Formula & Space group & Case & Functional & Remark & Formation energy from the elements [eV atom⁻¹] \\
\hline
ordered HgSn0.5Ge0.5P2 & I-4, no. 82 & - & MACE-MPA-0+D3(BJ) (machine-learned potential) & - & 0.05 \\
Fe9Al7In5 & P1, no. 1 & - & PBEsol & - & -0.09 \\
Ca3PdAl3Ge2 & P-62m, no. 189 & - & MACE-MPA-0 (machine-learned potential) & - & -0.64 \\
Ba3Ga2Ge2 & Immm, no. 71 & - & r2SCAN & - & -0.68 \\
Mo3W3Ir4Ni2 & Imm2 & - & PBEsol & - & -0.06 \\
KRuPb2O6 & P21/c, no. 14 & - & r2SCAN & doubtful & -1.22 \\
ordered Sn0.5Ge0.5In2Te4 & P2/m, no. 10 & - & SevenNet-l3i5 (machine-learned potential) & doubtful: it includes the strain energy of another functional's geometry & -0.23 \\
Ti3Ir2NiGa2Si & Amm2, no. 38 & - & r2SCAN & - & -0.83 \\
ordered InSe0.75S0.25 & P2/m, no. 10 & 2D sheet, thickness 1 layer & r²SCAN+D3(BJ) & - & -0.63 \\
Ba4Mo2S5O3 & C2/m, no. 12 & - & PBEsol & - & -1.88 \\
Cu2HfP2 & P-3m1 & - & MS-PBEl & doubtful: it includes the strain energy of another functional's geometry & -0.59 \\
TaWCr2 & Fm-3m, no. 225 & - & r²SCAN+rVV10 & - & 0.08 \\
MnFe3PtPd & Pmm2, no. 25 & - & r2SCAN & - & -0.14 \\
Zr4CuGa & P4/mcc, no. 124 & - & r2SCAN & - & -0.31 \\
GaSeF & Pnnm, no. 58 & - & MS-B86bl & doubtful: it includes the strain energy of another functional's geometry & -1.32 \\
AgGaSe2O8 & C2/m, no. 12 & - & PBEsol & - & -0.85 \\
Ca2ScIn3O8 & Cm & - & PBEsol & - & -2.40 \\
LaPtAl & Pnma, no. 62 & - & MS-PBEl & doubtful: it includes the strain energy of another functional's geometry & -1.09 \\
Al2In4N4SbP & Cm, no. 8 & - & BEEF-vdW & - & -0.11 \\
CoPtSe4 & P1, no. 1 & - & PET-OMat-S (machine-learned potential) & doubtful: it includes the strain energy of another functional's geometry & -0.33 \\
WCoNi2 & I4/mmm, no. 139 & - & vdW-DF2 & doubtful: it includes the strain energy of another functional's geometry & 0.07 \\
MgSc2Co & P4/mmm, no. 123 & - & r2SCAN & doubtful: it includes the strain energy of another functional's geometry & -0.23 \\
Ni6InPdSn3Sb & Pmm2, no. 25 & - & PET-OMat-S (machine-learned potential) & - & -0.20 \\
Hf3Ti3Ge2Si & P-62m, no. 189 & - & PBEsol & - & -0.79 \\
ordered Mg0.5Zn0.375Cd0.125S & P1, no. 1 & - & r2SCAN & - & -1.28 \\
Pd3AuSn6 & R-3m, no. 166 & - & HSE06 & doubtful: it includes the strain energy of another functional's geometry & -0.43 \\
Y2CuSe & Cmcm & - & PET-OMAD-S (machine-learned potential) & - & -1.05 \\
LiCrSe2 & R-3m, no. 166 & - & PBEsol & - & -0.79 \\
Fr2HgF2Cl2 & I4/mmm, no. 139 & - & r²SCAN+rVV10+SOC & doubtful: it includes the strain energy of another functional's geometry & -2.07 \\
Nb2TiC3 & C2/m, no. 12 & - & PBEsol & - & -0.76 \\
Sr4Ca2SSe3Te2 & C2/m, no. 12 & - & HSE06 & - & -2.08 \\
MgYSc4 & P4/mmm & - & MS1 & doubtful: it includes the strain energy of another functional's geometry & 0.03 \\